An In atom (bonded to 5 O; 3.89 Å from the defect) at an O vacancy (charge 0; the missing O was bonded to 1 In, 1 Ga and 2 Zn; nearest metals Ga at 1.6 Å, In at 1.7 Å, Zn at 2.4 Å, Zn at 2.5 Å and Zn at 3.5 Å) in amorphous indium gallium zinc oxide with an atomic ratio of In:Ga:Zn = 4:1:1 was studied in LAK on r2SCAN geometries (remark: such values missed their lab check, which had only other elements; a learned potential made the glass; the sign means little, as η is near 1), where its C_Q(¹¹⁵In) equals -233 MHz.